DFT results

[SbCl3(OH)2]²⁻ dianion in the aqueous phase, distorted square-pyramidal environment, total spin 0 by B3LYP-D4/C-PCM with no outer waters => min. bond length (Sb-Cl) 2.660 Å, maximum bond length r_max(Sb–Cl) 3.132 Å, length of the shortest Sb–OH bond 2.028 Å, longest Sb–OH bond length 2.056 Å